DFT results

gallium vacancy near the interface of SiO2 with the two polar faces of GaN, 5.9 Å into the GaN from interface 1 (Ga-face (0001) GaN against SiO2), site bonded to 4 N / TASK (remark: one site in one model; a metastable level in HSE06; a broken-symmetry spin state; the same calculation in HSE06 missed its lab check) / transition level above valence band of GaN (+1/0) 0.09 eV
H interstitial at Si3N4/polar GaN interfaces, 5.0 Å inside the amorphous Si3N4 from interface 1, where it meets the Ga face (0001) of GaN, charge +1 geometry bonded to 1 N, charge -1 geometry bonded to 1 Si / HISS (remark: one site in one model; one charge is only metastable; its depth differs with its charge; the same calculation in HSE06 missed its lab check) / transition level above valence band of GaN (+1/0) 5.24 eV
V_Ga-H complex near the interface of coherently strained Al0.25Ga0.75N on GaN(0001), 4.2 Å into the Al0.25Ga0.75N from interface 1, the Ga face, (0001), of GaN against Al0.25Ga0.75N / DFT (r2SCAN) (remark: one site in one model; a metastable level in HSE06; the defect moves or rebonds away from this site; the same calculation in HSE06 missed its lab check) / transition level above valence band of GaN (+3/+2) 0.71 eV
V_Ga near the Al2SiO5/GaN(0001) interface, in the GaN, 3.5 Å away from interface 1 with Al2SiO5, gallium face (0001) / hybrid DFT (HSE06) (remark: one site in one model; the defect moves or rebonds away from this site; includes a wider rearrangement of the stack; an unsure charge correction; this method missed its lab check) / transition level above valence band of GaN (+4/+3) 0.77 eV